SevenNet-l3i5 (machine-learned potential) gives La2Ni2Ga [Immm] a compression modulus of 82 GPa. DFT (PBEsol) predicts that Ag3NaS4Ti [P-43m] (remark: without LO-TO splitting) has a maximum zone-center phonon frequency (no LO-TO splitting) of 389 1/cm. PET-MAD-S 1.6 (machine-learned potential) predicts that ordered NaLiCdSe1.5S0.5 [C2] (remark: without LO-TO splitting) has a maximum zone-center phonon frequency (no LO-TO splitting) of 376 1/cm. AM05 predicts that CuSn5 [Cmmm] has a formation enthalpy of 0.06 eV per atom. hybrid DFT (HSE06) gives K2BaW2O8 [R-3m] a formation enthalpy of -2.42 eV per atom. DFT (PBEsol) predicts that Cd2Zn4Se4STe [P1] has a conduction-band effective mass of 0.09 mₑ. r2SCAN+rVV10 gives GeSb2Te4 [R3m] (shear strain of +1.5% between the [1-100] and [0001] directions) a nearest-neighbor distance averaged over all atoms of 2.961 Å, a shortest Ge–X distance (X in the first shell) of 2.813 Å and a maximum distance from Ge to its first-shell neighbors of 2.813 Å. r2SCANh predicts that AlBaGaSe4 [P4/nbm] ((001) in-plane biaxial strain of +1.5%) has a calculated smallest valence-to-conduction band gap at the same k-point of 3.256 eV. Experimentally, unstrained Bi2O3 (α, monoclinic, P21/c) has a band gap of 2.85 eV. GW (G0W0@r2SCAN) predicts that HP-Bi2O3 ((0001) in-plane biaxial strain of -1.6%) has a calculated band gap of 2.43 eV. DFT (r2SCAN) predicts that CaSeTe3Zn3 [R3m] (under 6 GPa) has a calculated smallest valence-to-conduction band gap at the same k-point of 2.199 eV. DFT (PBEsol) predicts that CuHfP [P-6m2] (remark: without LO-TO splitting) has a maximum zone-center phonon frequency (no LO-TO splitting) of 419 1/cm. DFT (PBEsol) gives BaSSe2 [P-42_1m] (remark: doubtful) a static ε_r of 14.4.